Simulation summary

r2SCAN meta-GGA predicts that gold-197 Mössbauer spectra of tetragonal Pd2AuGa in P4/mmm has a quadrupole splitting (Au) of 0.04 mm/s, a field gradient Vzz (Au) of 0.38 ×10²¹ V/m² and a field gradient's asymmetry (Au) of 0.00.